Simulation summary

We ran rev-vdW-DF2//r2SCAN+rVV10 on the reaction Ga* + 3 F* + 2 H(Me2amd)(g) → Ga vacancy + GaF(Me2amd)2(g) + 2 HF(g) (Me2amd = N,N'-dimethylacetamidinate) at a top Ga atom (originally bonded to 5 F) on GaF$_{3}$ in amorphous form (cell area 1.39 nm²) (remark: r2SCAN+rVV10 missed its lab check on which materials etch; one site of one small amorphous model) and found that its total reaction energy per atom removed is 2.05 eV.
When atomic I on RuAl(100), Al termination, precovered by 5.6 I per nm² (A = 1.07 nm²) is calculated with rev-vdW-DF2, the nearest surface Al distance from adsorbate I is 2.62 Å.
When near-interfacial O_i defect in an a-HfO$_{2}$/a-In$_{3}$GaZn$_{2}$O$_{8}$ stack (a-In$_{3}$GaZn$_{2}$O$_{8}$, 0.3 Å from interface 2, neighbours 1 Hf + 1 In + 1 O at q = 0, 2 Hf + 1 In at q = -2) is calculated with HSE06 (remark: one site in one model; not converged with the cell's size; its depth differs with its charge; this method missed its lab check), the effective correlation energy U (negative for negative-U behavior), charge state -1 is -1.33 eV.
We ran r2SCAN ΔSCF on HSE06 geometries on an O atom (bonded to 1 O at 1.44 Å, 1 Ga at 1.92 Å and 1 In at 2.34 Å; 3.2 Å from the defect's centre; 2.3 Å into the amorphous InGaZnO4 from the interface) at a Ga vacancy with added H (charge 0; 1.3 Å into the amorphous InGaZnO4 from the interface) in a stack of model 2 of an amorphous SiO$_{2}$ film on amorphous InGaZnO$_{4}$ (remark: atoms' shifts narrowly missed their lab check; one small model of the interface; includes a wider rearrangement of the stack; atoms move off their sites) and found that its E$_{B}$ − ⟨E$_{B}$⟩ for O 1s (average taken inside the amorphous InGaZnO$_{4}$ without the defect) is 1.54 eV.
We ran r2SCAN+rVV10 on holmium-doped HfO$_{2}$, monoclinic P21/c polymorph, 12.5% cation-site substitution, 3.12% of O sites vacant as compensation (stress-free, Hf$_{28}$Ho$_{4}$O$_{62}$ SQS supercell, one configuration) and found that its Born effective charge Z* of Ho (average) is 3.89 e, its Born effective charge Z* of Hf (average) is 5.07 e and its Born effective charge Z* of O (average) is -2.54 e.
When the band of the C-H stretch of CH3 bonded to N (one mode per cell) at the reacting site after the step Hf-O-H* + SiH(NMe2)3 → Hf-O-SiH(NMe2)2* + HNMe2 (earlier: HfCl4 binds at O-H and loses Cl as HCl, then H2O replaces the grafted group's Cl with OH, releasing HCl (three times)) on (101) surface of α-cristobalite SiO$_{2}$ with 4.9 Q³ silanols/nm² (simulation cell of 1.6 nm²) is calculated with rev-vdW-DF2 (remark: such values missed their lab check in r2SCAN+rVV10; the product may have lower forms), the harmonic vibrational frequency is 2956 1/cm.
We ran transition-state theory on HSE06-D3(BJ)//r2SCAN+rVV10 on the etch step Br2(g) → Br (on 1 In) + Br (on 1 P) (Br2 breaking its Br-Br bond) on unpassivated InP(110) surface (cell area 1.47 nm²) (remark: not checked against measurements; the saddle may be that of another motion) and found that its log10 k (k in s⁻¹) at 25 °C, starting from the adsorbed state is 10.6, its log10 k (k in s⁻¹) at 250 °C, starting from the adsorbed state is 11.3 and its log10 k (k in s⁻¹) at 600 °C, starting from the adsorbed state is 11.7.
When the Si impurity in a Σ13 [$\bar{1}$11](431) symmetric tilt boundary of BCC W (substitutional solute on the W site, 3.91 atoms nm⁻²) is calculated with PBEsol + Landauer transport (remark: the same calculation in r2SCAN missed its lab check on pure metals' clean boundaries; the solute changed the boundary's structure; the functionals differ widely on the added resistance; may not be converged), the ΔRA relative to the clean boundary is 0.050 fΩ m², the specific resistance is 1.37 fΩ m², the mean electron reflection probability is 55.4 % and the Landauer conductance per unit area is 0.4046 ×10¹⁵ S/m².
We ran r2SCAN on r2SCAN+rVV10 geometries on the adsorbed product of the step O-H* + SiH2Cl2 → O-SiH2Cl* + HCl on hydroxylated ($\bar{1}$11) face of monoclinic-phase ZrO$_{2}$ bearing 4.5 bridging OH groups per square nanometer (surface coverage 0.75 nm⁻²) (remark: the product may have lower forms) and found that its vacuum level with the adsorbate relative to that of the adsorbate-free surface is 0.54 eV.
We ran r2SCAN+rVV10 on wurtzite AlN in which Mg replaces 6.25% of the cations and 2.08% of the N sites are left vacant for charge compensation (unstressed, one Al$_{45}$Mg$_{3}$N$_{47}$ SQS, +P to −P along the lowest unconstrained path located, 48 f.u. switched) and found that its volume per cation site (TS) is 21.53 Å3, its axial ratio c/a of the saddle-point configuration is 1.609 and its calculated band-gap energy (at the transition state) is 1.51 eV.
We ran PW6B95-D3(BJ)//ωB97X-D3(BJ) on the gas-phase protolysis TaCp(CO)4 + HBr → TaBr(CO)4 + CpH (remark: the same calculation in ωB97M-V missed its lab check on transition metals' reaction enthalpies) and found that its molar reaction enthalpy Δ$_{r}$H at T = 298 K is 93.0 kJ mol⁻¹.
When Sc on Al's site next to interstitial N in wurtzite AlN in P63mc (charge +2, spin 1/2, about Cs symmetry, nucleus: Sc with 6 N at 2.00 to 2.34 Å, part of the defect, 2.33 Å from the atom with the most spin) is calculated with PBEsol on HSE06 geometries (remark: transition-metal guests' couplings missed their lab check), the ⁴⁵Sc isotropic hfc constant is -11.2 MHz and the ⁴⁵Sc dipolar hyperfine coupling constant T (A$_{∥}$ = a$_{iso}$ + 2T) is 1.33 MHz.
We ran PBEsol ΔSCF on r2SCAN+rVV10 geometries on a surface Ta atom (bonded to 5 N, and to As of the adsorbate; 0.6 Å below the adsorbate-free surface's top heavy atom) beside intact adsorbed AsH3 on structurally distorted (100)-oriented cubic TaN with a bare surface (surface coverage 0.65 nm⁻²) (remark: its lab check passed, but had no case like this; the thin slab distorts; the surface is metastable, as it has a lower form; the slab is probably too thin, so it may be 0.4 eV off; at best metastable, as a reacted form is lower) and found that its ΔE$_{B}$(Ta 4f7/2) relative to the substrate line is -0.24 eV.
When one Ar atom in amorphous Hf$_{2}$Si$_{2}$O$_{5}$N$_{2}$ network (at one cell's bottleneck, in a ring of 1 Hf, 5 Si, 4 N and 2 O atoms, centred 2.06 Å from the nearest atom of the undisturbed glass, closest contact Ar to O 2.43 Å) is calculated with r2SCAN+rVV10 (remark: not checked against measurements; a learned potential made the glass), the overall permeation barrier along the optimal minimum-energy path (MEP) through the glass, referenced to the isolated gas species is 3.06 eV and the ZPE correction to the activation energy of permeation is 0.04 eV.
We ran G0W0@ωB97X-D3(BJ)//ωB97X-D3(BJ) on gaseous SnCl2(NH3) (name: amminedichlorotin) (remark: not checked against measurements) and found that its IE of occupied level 2, numbered from the top with degenerate levels merged is 10.7 eV, its IE of occupied level 3, numbered from the top with degenerate levels merged is 11.1 eV, its IE of occupied level 4, numbered from the top with degenerate levels merged is 11.5 eV, its IE of occupied level 5, numbered from the top with degenerate levels merged is 12.1 eV, its IE of occupied level 6, numbered from the top with degenerate levels merged is 13.1 eV and its IE of occupied level 7, numbered from the top with degenerate levels merged is 15.9 eV.
We ran PBEsol ΔSCF on r2SCAN+rVV10 geometries on an O atom (bonded to H and Si, and to Ru of the surface; donating an H bond to O) of intact adsorbed SiMe3(OH) on Ru(0001) surface with a 1/4 ML p(2×2) oxygen adlayer in hcp hollow sites (surface coverage 0.99 nm⁻²) (remark: not checked against measurements) and found that its core-level O 1s binding-energy shift (relative to O bonded to H and Si in gaseous SiMe3(OH), after adding the adsorbate-free surface's work function) is -0.52 eV.